[DFT (r2SCAN)] triclinic Na3HgF7 (#1): bulk modulus = 14 GPa
[r2SCAN+rVV10] Zr2GeTe (P63/mmc): volume = 22.5 Å^3/atom
[r2SCAN+U] rhombohedral NiGeO3 (#148): formation energy from the elements = -1.66 eV per atom
[r2SCAN+rVV10] tetragonal PrAg2Sn2 (#139): volume = 23.8 Å^3/atom
[DFT (r2SCAN)] tetragonal ScMn2Ga5(100) surface (#139): surface energy per unit area = 1.26 J m-2
[r2SCAN+rVV10] Hg3HfTe2Cl6 (P21/c): magnetic moment per atom = 0.00 μ_B/atom
[optB86b-vdW] orthorhombic Pt2Se3 (#59): magnetic moment per atom = 0.00 μ_B/atom
[DFT (r2SCAN)] HfZr3C2 (R-3m): density ρ = 7.66 g cm⁻³, energy relative to the most stable decomposition products = 7 meV atom⁻¹, cohesive energy = 7.20 eV per atom, density of states at the Fermi level = 0.30 per eV per atom
[DFT (LDA)] tetragonal Li4Pd3 (#139): volume = 12.4 Å^3/atom
[DFT (r2SCAN)] monoclinic Fe8Ga2Sn(51-1) surface (#12): workfunction = 4.54 eV
[G₀W₀@r2SCAN] cubic scandium(III) nitride: p-type Fermi surface complexity factor Nv*K* from G0W0 = 2.3, mh* (G0W0, lightest direction) = 0.55 m₀, hole mass mh at the G_0W_0 level (max. over directions) = 0.55 m₀, assured p-type complexity factor calculated with G0W0 = 2.3, assured G0W0 hole DOS effective mass = 0.95 m₀
[r2SCAN, from the Fermi surface] orthorhombic Sr2IrGa (#38): ⟨ħω_p⟩ = 2.97 eV